DFT results

formula, space group, system, theory, remark, result
low-density amorphous InGaZnO4 (5.53 g/cm³), -, "O atom (bonded to 4 In; 3.03 Å from the defect) at an O vacancy holding one H (charge +1; as H on metal; the missing O was bonded to 2 In and 1 Ga; nearest metals Ga at 2.0 Å, In at 2.1 Å, In at 2.7 Å, Ga at 3.0 Å and Zn at 3.3 Å)", r²SCAN, "not checked against measurements; a learned potential made the glass; without the cell's charged background, about 0.2 eV higher per unit of positive charge; with the core hole its sign may differ", "initial-state O 1s core-level shift (CLS) from the mean O binding energy in the defect-free film -0.10 eV; O 1s binding energy shift without final-state effects, relative to the same atom in the absence of the defect 0.12 eV"
the reaction Mo((CH3)3CN)* → Mo* + (CH3)3CN* on Si-terminated tetragonal MoSi2(112), -, -, harmonic transition-state theory on optB88-vdW//rev-vdW-DF2, the same calculation in rev-vdW-DF2 missed its lab check on barriers; a much lower path may exist, "log₁₀ of the forward rate constant k_f (s⁻¹) at 200 °C -4.4; log₁₀ of the forward rate constant k_f (s⁻¹) at 300 °C -1.4; log₁₀ of the forward rate constant k_f (s⁻¹) at 400 °C 0.7; lg(k_rev/s⁻¹) at 300 °C, site-normalised, unit coverages 1.6"
"In-Ga-Zn oxide (amorphous, 1:3:6 metal atomic ratio)", -, "O atom (bonded to 2 Ga and 1 Zn; 3.78 Å from the defect) at an O vacancy holding two H (charge +2; as one H on metal and a hydroxyl; the missing O was bonded to 1 Ga and 3 Zn; nearest metals Ga at 1.7 Å, Zn at 2.0 Å, Zn at 2.1 Å, Zn at 2.4 Å and Ga at 3.3 Å)", r²SCAN, "such values missed their lab check; a learned potential made the glass; includes a lasting rearrangement of the glass; the sign means little, as η is near 1", ¹⁷O C_Q -4.69 MHz; η (EFG) 0.96
an antiparallel bilayer of SnS2 in AbC AcB stacking, -, "at -2% biaxial strain, sites lettered from the bottom, anions in capitals", HSE06 on r2SCAN+rVV10 geometries, not checked against measurements, valence band maximum at 0.27 of the way from Γ to M relative to the upper vacuum level -7.202 eV; proportion of the valence-band-edge state localised in layer 1 from the bottom 52 %; proportion of the valence-band-edge state localised in layer 2 from the bottom 48 %; CBM at M vs. vacuum (top surface) -4.924 eV; layer-projected weight of the conduction band minimum (CBM) on layer 1 from the bottom 42 %; layer-projected weight of the conduction band minimum (CBM) on layer 2 from the bottom 57 %
gas-phase reaction WOI → WO + I, -, -, a collision-limit estimate on ωB97M-V//PBE0-D3(BJ) with Lindemann falloff, not checked against measurements; spin-orbit coupling is treated only roughly; a ground state's spin is unsure, decadic logarithm of the maximum rate coefficient in s⁻¹ at 300 °C in 100 Pa of N2 -16.3
second transition state in the aqueous oxidation of the Si-H bond of Si(GeH3)(SiH3)2-H (a cluster model of SiGe) by HO2⁻, -, "3 further explicit waters, etchant at 1 mol/L, multistep oxidation; at this point: H-O forms, Si-H breaks and O-O breaks", B3LYP-D4/C-PCM, -, Si–H_LG distance (LG: leaving group) 1.587 Å; magnitude of the imaginary vibrational frequency 697 cm⁻¹
wurtzite AlN with Hf on 8.33% of the cation sites and C on 8.33% of the anion sites, -, "stress-free, one quasi-random Al44Hf4C4N44 cell", GGA-PBEsol, -, "clamped static relative permittivity perpendicular to the c axis 9.18; low-frequency dielectric constant for E ∥ c, clamped cell 14.23"
tetragonal (P42/nmc) HfO2 co-doped with 3.12 at.% Sc and 3.12 at.% Ta (cation basis), -, "no applied stress, one SQS realization with cell contents Hf30ScTaO64", r2SCAN+rVV10, -, ρ 10.403 g cm⁻³
wurtzite ZnO co-doped with Na (8.33% of cation sites) and Ga (8.33% of cation sites), -, "no applied stress, one SQS realization with cell contents Zn40Na4Ga4O48, uniformly poled (one domain)", HSE06, not checked against measurements, "e33 piezoelectric coefficient 1.13 C/m²; e31 piezoelectric coefficient -0.50 C/m²; e15 piezoelectric coefficient -0.40 C/m²; e31,f piezoelectric coefficient of a substrate-clamped film -1.07 C/m²"
Cu, Fm-3m, "slip by 1/6[11-2] on the (111) plane, 2% in-plane biaxial compression", LDA on r2SCAN geometries, not checked against measurements, "unstable stacking-fault energy, relaxed only along the normal 181 mJ/m²; GSFE at full slip (normal relaxation only) 42.3 mJ/m²"
"stepped 4H-SiC(000-1) surface with bilayer steps, H-terminated except at the reaction site", -, "reaction Cl* → Cl(g) (desorption of a radical) at a surface Si atom at a step's edge, neighbouring Si site occupied by H, cell area 2.62 nm²", RPBE//r2SCAN+rVV10, not checked against measurements, energy of desorption 4.25 eV
polar o-Hf0.5Zr0.5O2 co-doped on the cation sublattice with Ge (6.25%) and Ti (6.25%), -, "no applied stress, one SQS realization with cell contents Hf14Zr14Ge2Ti2O64", r2SCAN+rVV10, -, ρ 7.886 g cm⁻³; effective phonon frequency of the polar modes 278 cm⁻¹
gaseous AuMe(PH3), -, name: methyl(phosphine)gold, B2GP-PLYP-D3(BJ)//ωB97X-D3(BJ), not checked against measurements, vertical ionisation energy (VIE) 8.78 eV; adiabatic ionization potential 8.41 eV
Sr2Cu6P5, I4/mmm, r2SCAN structure, HSE06, -, average Fermi velocity 6.73 ×10⁵ m/s
corundum (Al2O3), -, "nitrogen-on-oxygen substitution (N_O), defect charge of -1", GGA-PBEsol, -, nitrogen–aluminum distance for the 2 closest aluminum neighbors 1.82 Å; N–Al stretching force constant for the 2 nearest Al neighbors 13.3 eV/Å²; 3rd to 4th shortest N–Al interatomic distance 1.89 Å; N–Al bond-stretching force constant k (3rd–4th closest Al atoms) 7.8 eV/Å²
F on O's site in amorphous In-Ga-Zn oxide (In:Ga:Zn = 3:2:1), -, "at an O site originally bonded to Ga at 1.91 Å, In at 2.17 Å, In at 2.21 Å, Zn at 2.24 Å", HSE06 (relaxed in HSE06), a learned potential made the glass; not checked against measurements; one site in one model, (+1/-1) defect level below the bottom of the conduction band -0.94 eV
single W atom adsorbed at the B step edge (triangular microfacet) of Rh(111), -, -, transition-state theory on r2SCAN+rVV10 with PBEsol's prefactor, "this method missed its lab check on barriers; the adatom is metastable, as it's lower once it enters or rearranges the surface; the slab's magnetism may be an artefact; the prefactor is assumed, and may be tenfold off; only a scale, as the barrier is under 3 kT", "interlayer mass-transport rate per path, exchange mechanism, downward, at 25 °C 2.3e+11 s⁻¹; interlayer mass-transport rate per path, exchange mechanism, downward, at 100 °C 3.8e+11 s⁻¹; interlayer mass-transport rate per path, exchange mechanism, downward, at 250 °C 6.7e+11 s⁻¹; interlayer mass-transport rate per path, exchange mechanism, downward, at 400 °C 9.1e+11 s⁻¹"
ZnO (space group P63mc) doped with 2.6×10²¹ cm⁻³ Lu (6.25% of the Zn sublattice), -, "neutral dopants in a periodic supercell, undoped r2SCAN lattice parameters, without SOC", TASK on r2SCAN geometries, the same calculation in HSE06 missed its lab check, Fermi level position above the VBM 3.662 eV; absorption-edge blueshift 1.831 eV; optical effective mass of electrons m*_opt 0.558 m_e; unscreened free-carrier plasma energy 2.56 eV
the gas-phase reaction [ZnH2]2 → 2 ZnH2, -, -, a collision-limit estimate on CCSD(T)//PBE0-D3(BJ), not checked against measurements, "log10 k_∞ (s⁻¹), upper bound, 200 °C 9.1; log10 k_∞ (s⁻¹), upper bound, 300 °C 10.1; log10 k_∞ (s⁻¹), upper bound, 400 °C 10.9"
amorphous MoO3 with 4.1 OH/nm² (model of the native oxide on Mo), -, "MoO2Cl2 adsorbed on a full inhibitor layer of (dimethylamino)trimethylsilane (bound by SiMe3(NMe2) + H* → SiC3H9* + C2H7N; 2.7 per nm²), 1.46 nm² of surface per supercell", HSE06-D3(BJ)//r2SCAN+rVV10, "not checked against measurements; a surface atom is drawn up, over an unknown barrier; one patch of a glass that a learned potential made", "molecular adsorption energy, E(surface + molecule) − E(surface) − E(molecule) -0.45 eV"
organosilicate glass (SiCOH) with two methyl groups to three Si (modelled as Si27C18O45H54), -, "reaction Si-CH3 + NH3 → Si-NH2 + CH4 of one molecule with one Si-CH3 bond, at one 1.83 Å bond picked for a low product, with the attacked Si bonded to 3 O and 1 C, and the leaving C to 3 H and 1 Si at angles of 110°, 111° and 113° to the bond", r2SCAN+rVV10, this method missed its lab check on reaction energies; the glass is a bond-switching model, change in Gibbs free energy for reaction plus byproduct release to the gas at 1 bar per gaseous species and 25 °C -0.79 eV; change in Gibbs free energy for reaction plus byproduct release to the gas at 1 bar per gaseous species and 400 °C -0.75 eV; change in Gibbs free energy for reaction plus byproduct release to the gas at 1 bar per gaseous species and 900 °C -0.70 eV
hexagonal BN, -, "hydrogen at an interstitial site (H_i), at the measured lattice, charge 0, spin 1/2, about C3v symmetry, nucleus: N with 3 B at 1.45 Å, 2.0 Å from the atom with the most spin", r2SCAN on HSE06 geometries, this charge is never the stable one, ¹⁴N nuclear quadrupole coupling constant 0.30 MHz; spin density integrated over the atom's Voronoi cell 0.087 electrons
bare W(110) surface, -, "reaction MoCp2H2 → MoH(C5H5)2* + H* (MoCp2H2 = bis(cyclopentadienyl)dihydridomolybdenum), 1.13 nm² of surface per supercell", r2SCAN+rVV10, this method missed its lab check on barriers, ΔE_TS (vs. separated reactants) -5.06 eV
polar o-HfO2 co-doped on the cation sublattice with La (12.5%) and Nb (12.5%), -, "zero stress, single Hf24La4Nb4O64 SQS, single domain, axis 1 ∥ long axis, axis 3 ∥ P (fluorite reference)", LDA, not checked against measurements, C11 328 GPa; C22 374 GPa; C33 316 GPa; C23 133 GPa; C13 102 GPa; C12 146 GPa
Si3N4, P63/m, "β-Si3N4-type structure, in compression along [10-10], other stresses relaxed", r²SCAN, -, ΔV/V_0 at a compressive strain of 12% -6.0 %; ΔV/V_0 at a compressive strain of 13% -6.7 %; ΔV/V_0 at a compressive strain of 14% -7.3 %
4H-SiC, -, "titanium at an interstitial site (Ti_i), total magnetic moment 1 μB for q = +3 and 2 μB for q = +2", DD-r2SCAN, such values missed their lab check, "spectral width of the emission at T = 0 K (e⁻ capture, initial q = +3) 0.41 eV"
near-interface V_O at the 4H-SiC(0001)/Al2O3 interface, -, "2.2 Å into the amorphous Al2O3 from interface 2, the C face, (000-1), of 4H-SiC against Al2O3, at a site bonded to 3 Al, Fermi level at the VBM of 4H-SiC, against O2 molecules", HSE06, one site in one model; includes a wider rearrangement of the stack; not converged with the cell's size; a lower structure may be missing; not checked against measurements, E_form(q = +2) 2.50 eV
"Sr2TiO4:Hf (Ruddlesden-Popper structure, 1 Hf in place of Ti per 4 f.u.)", -, P4/m structure at its equilibrium lattice parameters, r2SCAN+rVV10, not checked against measurements, normalized projection of the VBM onto O atoms 0.97; titanium character of the conduction-band-edge states 0.95
scandium-doped wurtzite AlN (29.2% of cation sites), -, "no applied stress, one SQS realization with cell contents Al34Sc14N48", r²SCAN, -, piezoelectrically stiffened longitudinal sound velocity along the c axis 9.17 km s⁻¹
"calcium and germanium co-doped AlN, rocksalt phase, at 8.33% and 8.33% of the cation sites, respectively", -, "no applied stress, one SQS realization with cell contents Al40Ca4Ge4N48", r2SCAN+rVV10, -, volume per cation 17.54 Å3
bixbyite In2O3, Ia-3, "Ge on In's site next to N on O's site, charge +1, spin 1/2, on the In site with 6 O at a mean 2.18 Å, about C1 symmetry", HSE06, this charge is never the stable one, combined contribution of all germanium atoms to the net spin magnetisation -0.01 electrons; combined contribution of all indium atoms to the net spin magnetisation 0.00 electrons; combined contribution of all nitrogen atoms to the net spin magnetisation 0.83 electrons; combined contribution of all oxygen atoms to the net spin magnetisation 0.18 electrons
MgO, Fm-3m, "Br on O's site, charge +1, no free-carrier scattering, 1e20 defects/cm³", r2SCAN + T-matrix and Boltzmann transport, this method missed its lab check on dopants that give free carriers; the defect's scattering is probably a little low, "average phonon-defect relaxation rate 1/τ at 2 THz, force-constant change only 0.16 ns⁻¹; average phonon-defect relaxation rate 1/τ at 3 THz, force-constant change only 1.1 ns⁻¹; average phonon-defect relaxation rate 1/τ at 4 THz, force-constant change only 5.0 ns⁻¹; average phonon-defect relaxation rate 1/τ at 6 THz, force-constant change only 77 ns⁻¹; average phonon-defect relaxation rate 1/τ at 8 THz, force-constant change only 230 ns⁻¹; average phonon-defect relaxation rate 1/τ at 12 THz, force-constant change only 240 ns⁻¹"